Calculated properties

* amorphous SiO2 with 4.1 OH per nm², HfCl4 adsorbed on a full inhibitor layer of 2,2,6,6-tetramethyl-3,5-heptanedione (enol) (bound by Hthd + OH* → C11H19O2* + H2O; 1.4 per nm²), 1.45 nm² cell, gas at 10 Pa: transition-state theory on r²SCAN+rVV10 (remark: not checked against measurements; one patch of a glass that a learned potential made; the reference layer relaxed to a lower form; the slab has a lower form; with estimated vibrations) log10 of the equilibrium fractional coverage of the molecular (non-dissociated) precursor state at 250 °C, ignoring its reactions -4.3
* clean TiN(100) surface, tricarbonyl(2,3-dimethylbutadiene)ruthenium adsorbed on a full inhibitor layer of butylphosphonic acid (bound by BuPO3H2 → PC4H10O3* + ½ H2; 5.6 per nm²), less one molecule per cell,, 1.78 nm² slab cell, gas phase at 10 Pa: transition-state theory on r²SCAN+rVV10 (remark: not checked against measurements; its electronic state is in doubt; with estimated vibrations) log10 of the equilibrium fractional coverage of the molecular (non-dissociated) precursor state at 250 °C, ignoring its reactions -9.7
* clean Ru(0001) surface, MoO2Cl2 adsorbed on a full inhibitor layer of acetic acid (bound by AcOH → C2H3O2* + ½ H2; 7.6 per nm²), 1.57 nm² slab cell, gas phase at 10 Pa: transition-state theory on r²SCAN+rVV10 (remark: not checked against measurements; the adsorbed precursor is ionized, so this holds only at about one per cell; with estimated vibrations) log10 of the equilibrium fractional coverage of the molecular (non-dissociated) precursor state at 400 °C, ignoring its reactions -8.0
* amorphous Al2O3 surface with an OH density of 7.2 nm⁻², bis(ethylcyclopentadienyl)ruthenium adsorbed, 1.11 nm² slab cell, gas phase at 10 Pa: transition-state theory on r²SCAN+rVV10 (remark: not checked against measurements; includes a surface proton's move; one patch of a glass that a learned potential made; the slab has a lower form) log10 of the equilibrium fractional coverage of the molecular (non-dissociated) precursor state at 250 °C, ignoring its reactions -3.7